Calculated properties

We ran PBEsol ΔSCF on r2SCAN+rVV10 geometries on a surface Ga atom (bonded to 3 O, and to N of the adsorbate; level with the adsorbate-free surface's top heavy atom; Ga-O 1.82 to 1.95 Å, Ga-adsorbate N 2.01 Å) beside reacted SiMe2(NMe2)2 (split into C4H12NSi (on Ga and O) and C2H6N (on Ga)) on bare β-Ga2O3(010) (coverage 0.73 per nm²) (remark: its lab check passed, but had no case like this; the surface is metastable, as it has a lower form; its calibration, in a metal, may not carry over; other products may be lower) and found that its Ga 2p3/2 core-level binding energy (CLBE, from the surface's pre-adsorption vacuum level, aligned to one measured peak) is 1123.56 eV.
We ran r2SCAN ΔSCF on r2SCAN+rVV10 geometries on a Ga atom (in C2H6GaN; bonded to N, and to 2 O of the surface) of the adsorbed product of the step O-Ga(NMe2)2* + H → O-Ga(NMe2)* + HNMe2 (earlier: Ga(NMe2)3 monomer binds at O-H and loses NMe2 as HNMe2) on α-cristobalite SiO2(101) with 4.9 Q³ silanols/nm² (coverage 0.61 per nm²) (remark: its lab check passed, but had no case like this; its calibration, in a metal, may not carry over; the product may have lower forms; about the mean of a spin-split line) and found that its Ga 2p3/2 core-level binding energy (CLBE, from the surface's pre-adsorption vacuum level, aligned to one measured peak) is 1123.36 eV.